Computed values

Co(CO)3 on Si-terminated CoSi2(111) with 2.7 O atoms per nm² preadsorbed, in-plane cell area 1.12 nm² by RPBE//rev-vdW-DF2 (remark: the same calculation in rev-vdW-DF2 missed its lab check on clean surfaces; the surface itself rearranges) -> E_f (vs. Co(s), CH4(g), H2O(g), H2(g)) 5.17 eV
H(ads) on Mo(321) predosed with Si to 16.2 atoms per nm², in-plane cell area 1.11 nm² by rev-vdW-DF2 (remark: this method missed its lab check on clean surfaces) -> formation energy referenced to gas-phase H2 -0.17 eV, shift in adsorption energy vs. the clean surface (positive if weaker) 0.60 eV
F_i in low-density a-InGaZnO4 (ρ = 5.53 g/cm³), site occupied as fluoride at defect charge -1, F bound 2.04 Å from Ga and 2.31 Å from In, electron chemical potential at the CBM, ½F2 reference state by r2SCAN (remark: a learned potential made the glass; not checked against measurements; one site in one model) -> energy of formation for charge state -1 -3.06 eV
AlCp adsorbed on Al-terminated θ-CuAl2(001) precovered with 10.9 Al per nm², 1.46 nm² cell by optB88-vdW//rev-vdW-DF2 (remark: the same calculation in rev-vdW-DF2 missed its lab check on clean surfaces) -> formation energy (against AlCp(g)) -1.60 eV
Rh(C2H4)2Cp adsorbed on Rh(111) precovered with 1.3 (Cp) per nm², in-plane cell area 1.57 nm² by RPBE//rev-vdW-DF2 (remark: the same calculation in rev-vdW-DF2 missed its lab check on clean surfaces) -> formation energy (against Rh(C2H4)2Cp(g)) 0.63 eV, shift in adsorption energy vs. the clean surface (positive if weaker) 0.36 eV
CH3CH2CH2CH adsorbed on Si-terminated ZrSi2(021) (axes c < a < b) by optB88-vdW//rev-vdW-DF2 (remark: the same calculation in rev-vdW-DF2 missed its lab check) -> E_f (vs. CH4(g), H2(g)) 2.22 eV
cyclo-CCHCHCCHCH_ads at the W(110) surface by rev-vdW-DF2 (remark: this method missed its lab check) -> E_f (vs. CH4(g), H2(g)) 5.14 eV
N_O defect in a-In-Ga-Zn-O with a cation ratio of In:Ga:Zn = 2:1:3, EF at CBM, vs. ½N2 and ½O2, original O-site coordination: 1 Ga (1.87 Å) + 3 Zn (1.97, 2.02, 2.20 Å) by HSE06 (remark: a learned potential made the glass; not checked against measurements, and a related check on crystals missed; one site in one model) -> energy of formation for charge state +1 5.57 eV, energy of formation for charge state -1 4.05 eV
Ir(C2H4)F5 adsorbed on Ir(111) by optB88-vdW//rev-vdW-DF2 (remark: the same calculation in rev-vdW-DF2 missed its lab check) -> E_f (vs. Ir(s), CH4(g), HF(g), H2(g)) 3.34 eV
N_O defect in a-In-Ga-Zn-O with a cation ratio of In:Ga:Zn = 3:2:1, EF at CBM, vs. ½N2 and ½O2, original O-site coordination: 1 Ga (2.00 Å) + 3 In (2.15, 2.17, 2.23 Å) by HISS (remark: a learned potential made the glass; not checked against measurements, and a related check on crystals missed; a single hole may be bound too weakly; one site in one model) -> energy of formation for charge state 0 5.25 eV
interstitial H near the Si3N4/Si(001) interface, 0.2 Å into the Si from interface 2, bonded to 1 N at charge +1, bonded to 1 Si at charge -1, Fermi level at the VBM of Si, against H2 molecules by r2SCAN (remark: one site in one model; its depth differs with its charge; not checked against measurements) -> formation energy for a defect charge of +1 -1.05 eV
SiHOC(CH3)(CHC(CH3)(O)) on the Co/Si-terminated CoSi(100) surface by r²SCAN+rVV10//rev-vdW-DF2 (remark: the same calculation in rev-vdW-DF2 missed its lab check; the slab's lower magnetic state isn't used) -> E_f (vs. CH4(g), H2O(g), SiH4(g), H2(g)) 3.12 eV
cyclo[C(CH2CH3)(SiI)CHCHCHCH] adsorbate on CsCl-type RuSi(110), Ru/Si-terminated by r²SCAN+rVV10//rev-vdW-DF2 (remark: the same calculation in rev-vdW-DF2 missed its lab check) -> E_f (vs. CH4(g), SiH4(g), HI(g), H2(g)) 5.19 eV
OSiO adsorbed on the Al/Ir-terminated IrAl(110) surface by RPBE//rev-vdW-DF2 (remark: the same calculation in rev-vdW-DF2 missed its lab check) -> formation energy taking H2O(g), SiH4(g) and H2(g) as reference states -1.81 eV
V_O defect in amorphous In2O3, mean over 8 sites with 3 In around the O site, Fermi level at the conduction band minimum, against ½O2 by HSE06 (remark: a learned potential made the glass; not checked against measurements; some of its traps are shallow in r2SCAN, and may ionise in a larger cell) -> energy of formation for charge state 0 3.09 eV
CHOH adsorbed on the Al/Ni-terminated NiAl(110) surface by r²SCAN+rVV10//rev-vdW-DF2 (remark: the same calculation in rev-vdW-DF2 missed its lab check) -> formation energy taking CH4(g), H2O(g) and H2(g) as reference states 1.98 eV
Si vacancy near the heterointerface of Si0.75Ge0.25 coherently grown on Si(001), 4.8 Å into the Si from interface 1, at a site bonded to 4 Si, Fermi level at the VBM of Si0.75Ge0.25, against Si by HSE06 (remark: one site in one model; not checked against measurements) -> formation energy for a defect charge of +2 4.48 eV, formation energy for a defect charge of +1 4.30 eV, formation energy for a defect charge of 0 4.20 eV, formation energy for a defect charge of -1 4.67 eV, formation energy for a defect charge of -2 5.29 eV
interstitial H near the Al2O3/Al0.25Ga0.75N(0001) interface, 2.4 Å into the amorphous Al2O3 from interface 1, the Ga face, (0001), of Al0.25Ga0.75N against Al2O3, bonded to 1 O at charge +1, bonded to 3 Al at charge -1, Fermi level at the VBM of Al0.25Ga0.75N, against H2 molecules by HISS (remark: one site in one model; its depth differs with its charge; not checked against measurements) -> formation energy for a defect charge of +1 -2.83 eV
extra H atom at an interstitial site near the amorphous Al2O3/amorphous InGa3Zn2O8 interface, depth of 4.0 Å in amorphous InGa3Zn2O8 from interface 1, 1 O neighbor(s) in charge state +1, 1 Ga and 1 Zn neighbor(s) in charge state -1, EF = E_VBM of a-InGa3Zn2O8, referenced to molecular H2 by HSE06 (remark: one site in one model; not checked against measurements) -> formation energy for a defect charge of +1 -3.31 eV
Si monovacancy in the vicinity of the Si0.75Ge0.25(001)/SiO2 interface with Si0.75Ge0.25 biaxially strained to the Si lattice parameter, 2.0 Å into the Si0.75Ge0.25 from interface 2, at a site bonded to 4 Si, Fermi level at the VBM of Si0.75Ge0.25, against Si by HSE06 (remark: one site in one model; the defect moves or rebonds away from this site; includes a wider rearrangement of the stack; not converged with the cell's size; not checked against measurements) -> formation energy for a defect charge of 0 2.28 eV, formation energy for a defect charge of -1 3.57 eV, formation energy for a defect charge of -2 4.72 eV
CH3N(CH3)CHC(CH2)O adsorbed on Cu(111) by optB88-vdW//rev-vdW-DF2 (remark: the same calculation in rev-vdW-DF2 missed its lab check) -> E_f (vs. CH4(g), H2O(g), NH3(g), H2(g)) 5.41 eV
NH adsorbed on Si/Ti-terminated C54-TiSi2(131) (axes a < b < c) by r²SCAN+rVV10//rev-vdW-DF2 (remark: the same calculation in rev-vdW-DF2 missed its lab check) -> E_f (vs. NH3(g), H2(g)) -1.32 eV
Ni(CH3N(CH3)CH2CHN(CH3)CH3)Cl2 on the Si termination of NiSi2(111) by RPBE//rev-vdW-DF2 (remark: the same calculation in rev-vdW-DF2 missed its lab check; some starts fell apart, so it may be short-lived) -> energy of formation from Ni(s), CH4(g), NH3(g), HCl(g) and H2(g) 7.98 eV
AlBrI adsorbed on the (110) facet of Al3Ta with Al as the terminating layer by r²SCAN+rVV10//rev-vdW-DF2 (remark: the same calculation in rev-vdW-DF2 missed its lab check) -> E_f (vs. Al(s), HBr(g), HI(g), H2(g)) -3.50 eV